First-principles data

| crystal | symmetry | system | experimental value | theory | remark | result |
|---|---|---|---|---|---|---|
| FeGaGe | P4/nmm | - | - | r2SCAN+rVV10 | - | E_form -0.03 eV per atom |
| NaCuO | P4/mmm | temperature: 300 | - | Boltzmann equation in PET-MAD, on a structure that the potential relaxed and DFT didn't | - | direction-averaged lattice thermal conductivity at 300 K from the phonon BTE with a machine-learning interatomic potential 10.04 W m⁻¹ K⁻¹; lattice thermal conductivity along the most conductive direction at 300 K from the Boltzmann transport equation with a machine-learned potential 23.29 W m⁻¹ K⁻¹; min. principal κ_L (300 K, BTE, MLIP) 3.42 W m⁻¹ K⁻¹; ratio of κ_L along the most conductive direction to that along the least conductive at 300 K (Boltzmann transport, ML interatomic potential) 6.81; isotropic average of κ_l at 300 K in the absence of isotopic disorder (MLFF-based Boltzmann transport calculation) 10.11 W m⁻¹ K⁻¹; mean relative phonon linewidth at 300 K (BTE, machine-learning potential) 3.1 % |
| LiMnTc2O6 | R3 | - | - | r2SCAN+U | - | calculated bandgap energy 0.00 eV |
| LiCaCl3 | R3c | - | - | r2SCAN0 | - | calculated E_g^dir 8.35 eV; volumetric mass density 2.20 g/cm3; energy relative to the most stable decomposition products 16 meV/atom |
| Li13Cr5O18 | Fdd2 | - | - | r2SCAN+U+rVV10 | - | E_form -2.13 eV per atom |
| TlAuO | Fmmm | - | - | rev-vdW-DF2 | - | exfoliation energy per unit area 25.4 meV/Å^2 |
| ZrBrCl | Pnma | - | - | r2SCAN+rVV10 | - | volumetric mass density 4.88 g/cm3; energy relative to the most stable decomposition products -1 meV/atom; cohesive energy 4.70 eV per atom |
| TiMn3P2 | Pmn21 | - | - | DFT-r2SCAN | - | net magnetization 0.00 μB/atom |
| ZrCl3 | C2/m | - | ZrCl3 (trigonal, P-3m1): formation enthalpy = -714.2 kJ/mol (298 K) | r2SCAN+rVV10 | - | E_form -2.11 eV per atom |
| EuVO4 (europium orthovanadate) | I41/amd | - | - | the free ion's multiplets | - | effective paramagnetic moment μ_eff of the isolated f-electron ion at 300 K 3.1 μ_B |
| CdFeF4 | I41/a | start: HSE06 | - | G₀W₀@HSE06 | - | bandgap from single-shot GW on top of HSE06 4.03 eV; G0W0/HSE06 lowest spin-allowed direct bandgap 4.11 eV; exchange splitting of the conduction band minimum from G0W0 on top of HSE06 0.00 eV; VBM exchange splitting ΔE_ex (G₀W₀/HSE06) 0.00 eV |
| TcO(SO4) | C2/c | - | - | DFT-HSE06 | - | calculated E_g^dir 2.11 eV; volumetric mass density 4.04 g/cm3 |
| PbF2 (lead fluoride) | Fddd | - | PbF2 (PbCl2 type, Pnma): cohesive energy = 244.2 kcal/mol; PbF2 (phase not stated): density = 8.24 g/cm³ (293 K, one of two values) | DFT-PBE | - | volumetric mass density 8.19 g/cm3; energy relative to the most stable decomposition products 210 meV/atom; cohesive energy 3.91 eV per atom |
| BaNi2O4 | P6322 | - | - | r2SCAN+U | - | largest atom-resolved magnetic moment 1.78 μ_B; magnetisation μ_0M 0.00 T; energy by which FM order is favored over the best competing order -288 meV per magnetic atom |
| Mg3BN3 | P63/m | - | - | DFT-r2SCAN | - | K 142 GPa; G 96 GPa; E 235 GPa |
| PuZrN2 | I41/amd | - | - | DFT-r2SCAN | - | calculated bandgap energy 0.00 eV |
| dolomite-type CaSn(BO3)2 | - | - | - | DFT-PBE | - | E_form -2.40 eV per atom |
| Rb2MgSiS4 | C2 | - | - | DFT-HSE06 | - | calculated bandgap energy 4.33 eV |
| TiMn2 | P63/mmc | no spin | - | DFT-r2SCAN | - | volumetric mass density 7.06 g/cm3; cohesive energy 3.70 eV per atom; density of states at the Fermi energy 1.199 per eV per atom |
| Na2CuF6 | P42/mnm | - | - | DFT-r2SCAN | - | average volume per atom 13.0 A^3/atom |
| MgCo2NiC | P4/mmm | compare: mixture | - | RPBE | - | GGA-RPBE atomic volume 11.08 A^3/atom; E_form (GGA-RPBE) -0.058 eV per atom; maximum atomic moment m_max at the RPBE level 0.00 μ_B |
| Ti2Fe3Zn2 | P6/mmm | - | - | DFT-PBE | - | volumetric mass density 6.87 g/cm3; energy relative to the most stable decomposition products 153 meV/atom; cohesive energy 4.04 eV per atom; density of states at the Fermi energy 0.58 per eV per atom |
| DyAgS2 | R-3m | - | - | vdW-DF3-opt2 | 4f moments left out | net magnetization 0.00 μB/atom |
| LiBaMnO3 | Cmcm | - | - | r2SCAN+U | - | net magnetization 0.00 μB/atom |
| TlAlO2 | Fd-3m | - | - | G₀W₀@r2SCAN (with r2SCAN's spin-orbit coupling added) | - | calculated G0W0+SOC direct band gap 3.26 eV; calculated minimum direct gap minus fundamental gap from G0W0 with spin-orbit coupling 0.00 eV |
| Mn2FeF6 | Pnnm | - | - | r2SCAN+U | - | E_form -2.81 eV per atom |
| Cs2AgVS4 | Fddd | - | - | r2SCAN+rVV10 | - | G 7 GPa; E 19 GPa |
| Li2ZrTeO6 | R3 | - | - | evGW0 from r2SCAN | - | lowest direct quasiparticle bandgap at the evGW₀ level 6.26 eV |
| Cr5Se7Cl | R3m | - | - | DFT-r2SCAN | - | largest atom-resolved magnetic moment 3.16 μ_B; magnetisation μ_0M 0.64 T; abs((N_↑ − N_↓)/(N_↑ + N_↓)) at E_F 98 %; energy by which FM order is favored over the best competing order 17 meV per magnetic atom |
| MnSnS2 | P4/nmm | - | - | DFT-r2SCAN | - | volumetric mass density 3.57 g/cm3; energy relative to the most stable decomposition products 94 meV/atom; cohesive energy 3.81 eV per atom |
| CsPrPt2 | R-3m | - | - | DFT-r2SCAN | - | E_form -0.52 eV per atom |
| RbTl4F5 | R3 | - | - | PBE0 | - | net magnetization 0.00 μB/atom |